First-principles data

We ran r²SCAN on LiSbP2O7 (space group P21) and found that its per-atom electron population of the occupied Sb(5s) states is 1.7, its occupied Sb 5s band center relative to the valence band maximum is -5.68 eV, its per-atom electron population of the occupied Sb(5p) states is 1.3, its occupied Sb 5p band center relative to the valence band maximum is -4.79 eV, its per-atom electron population of the occupied P(3p) states is 1.1 and its occupied P 3p band center relative to the valence band maximum is -5.97 eV.
We ran r²SCAN on PtAg2 (space group P-3m1) and found that its per-atom electron population of the occupied Pt(5d) states is 9.1, its DOS-weighted average of E − E_F over occupied Pt 5d states is -2.81 eV, its per-atom electron population of the occupied Ag(4d) states is 9.9 and its DOS-weighted average of E − E_F over occupied Ag 4d states is -4.73 eV.
When KPrCr2O8 (space group P-3m1) is calculated with r²SCAN, the per-atom electron population of the occupied O(2p) states is 4.7 and the occupied O 2p band center relative to the valence band maximum is -1.78 eV.
When NiP4O12 (space group C2/c) is calculated with r2SCAN+U, the per-atom electron population of the occupied Ni(3d) states is 8.0, the occupied Ni 3d band center relative to the valence band maximum is -3.04 eV, the per-atom electron population of the occupied P(3p) states is 1.1, the occupied P 3p band center relative to the valence band maximum is -5.98 eV, the per-atom electron population of the occupied O(2p) states is 4.9 and the occupied O 2p band center relative to the valence band maximum is -3.17 eV.
When NiRhTeO6 (space group P42nm) is calculated with r2SCAN+U, the per-atom electron population of the occupied Te(5p) states is 1.3, the occupied Te 5p band center relative to the valence band maximum is -6.70 eV, the per-atom electron population of the occupied O(2p) states is 5.0 and the occupied O 2p band center relative to the valence band maximum is -3.99 eV.
When LaSi10 (space group P63/mmc) is calculated with r²SCAN, the per-atom electron population of the occupied La(5d) states is 2.1, the DOS-weighted average of E − E_F over occupied La 5d states is -3.85 eV, the per-atom electron population of the occupied La(4f) states is 0.3, the DOS-weighted average of E − E_F over occupied La 4f states is -1.73 eV, the per-atom electron population of the occupied Si(3p) states is 2.7 and the DOS-weighted average of E − E_F over occupied Si 3p states is -4.35 eV.
When Y2Ni4InSi3 (space group P-4m2) is calculated with r²SCAN, the per-atom electron population of the occupied Y(4d) states is 2.2, the DOS-weighted average of E − E_F over occupied Y 4d states is -2.74 eV, the per-atom electron population of the occupied Ni(3d) states is 8.9, the DOS-weighted average of E − E_F over occupied Ni 3d states is -2.17 eV, the per-atom electron population of the occupied In(5s) states is 1.1 and the DOS-weighted average of E − E_F over occupied In 5s states is -6.55 eV.
We ran r²SCAN on Sc4Ir2PdZn (space group R-3m) and found that its per-atom electron population of the occupied Sc(3d) states is 1.9, its DOS-weighted average of E − E_F over occupied Sc 3d states is -2.60 eV, its per-atom electron population of the occupied Ir(5d) states is 8.1, its DOS-weighted average of E − E_F over occupied Ir 5d states is -2.98 eV, its per-atom electron population of the occupied Pd(4d) states is 9.3 and its DOS-weighted average of E − E_F over occupied Pd 4d states is -3.86 eV.
When Dy2Fe12P7 (space group Pm) is calculated with r²SCAN, the per-atom electron population of the occupied Dy(5d) states is 2.6, the DOS-weighted average of E − E_F over occupied Dy 5d states is -3.73 eV, the per-atom electron population of the occupied Fe(3d) states is 6.8, the DOS-weighted average of E − E_F over occupied Fe 3d states is -2.91 eV, the per-atom electron population of the occupied P(3p) states is 3.9 and the DOS-weighted average of E − E_F over occupied P 3p states is -5.30 eV.
When RbPb2UBr8 (space group P2/m) is calculated with r2SCAN+U, the per-atom electron population of the occupied U(5f) states is 3.2, the occupied U 5f band center relative to the valence band maximum is -0.26 eV, the per-atom electron population of the occupied Br(4p) states is 5.4 and the occupied Br 4p band center relative to the valence band maximum is -3.20 eV.
When natrochalcite-type RbCu2H3Se2O10 is calculated with r2SCAN+U, the per-atom electron population of the occupied Se(4p) states is 1.4, the occupied Se 4p band center relative to the valence band maximum is -5.66 eV, the per-atom electron population of the occupied O(2p) states is 5.0 and the occupied O 2p band center relative to the valence band maximum is -2.94 eV.
We ran r2SCAN+rVV10 on La3SbP (space group Pnma) and found that its per-atom electron population of the occupied La(5d) states is 2.2, its DOS-weighted average of E − E_F over occupied La 5d states is -2.05 eV, its per-atom electron population of the occupied La(4f) states is 0.1, its DOS-weighted average of E − E_F over occupied La 4f states is -1.89 eV, its per-atom electron population of the occupied Sb(5s) states is 1.5 and its DOS-weighted average of E − E_F over occupied Sb 5s states is -9.29 eV.
We ran r2SCAN+rVV10 on ZnSnAs2 (space group P-4m2) and found that its per-atom electron population of the occupied Zn(3d) states is 10, its occupied Zn 3d band center relative to the valence band maximum is -7.03 eV, its per-atom electron population of the occupied Sn(5s) states is 1.3, its occupied Sn 5s band center relative to the valence band maximum is -8.16 eV, its per-atom electron population of the occupied Sn(5p) states is 2.2 and its per-atom electron population of the occupied As(4s) states is 1.7.
We ran r²SCAN on Ba6PtAu2S (space group R3) and found that its per-atom electron population of the occupied Ba(5p) states is 6.0, its DOS-weighted average of E − E_F over occupied Ba 5p states is -14.30 eV, its per-atom electron population of the occupied Pt(5d) states is 9.6, its DOS-weighted average of E − E_F over occupied Pt 5d states is -2.84 eV, its per-atom electron population of the occupied Au(5d) states is 9.8 and its DOS-weighted average of E − E_F over occupied Au 5d states is -4.66 eV.
When ZrRhZnAl (space group F-43m) is calculated with r²SCAN, the per-atom electron population of the occupied Zr(4d) states is 3.4, the DOS-weighted average of E − E_F over occupied Zr 4d states is -2.35 eV, the per-atom electron population of the occupied Rh(4d) states is 8.4, the DOS-weighted average of E − E_F over occupied Rh 4d states is -2.71 eV, the per-atom electron population of the occupied Zn(3d) states is 9.9 and the DOS-weighted average of E − E_F over occupied Zn 3d states is -7.69 eV.
When Rb5AuF8 (space group I-4) is calculated with r²SCAN, the per-atom electron population of the occupied Rb(4p) states is 6.0, the occupied Rb 4p band center relative to the valence band maximum is -7.69 eV, the per-atom electron population of the occupied Au(5d) states is 8.6, the occupied Au 5d band center relative to the valence band maximum is -3.54 eV, the per-atom electron population of the occupied F(2p) states is 5.7 and the occupied F 2p band center relative to the valence band maximum is -1.58 eV.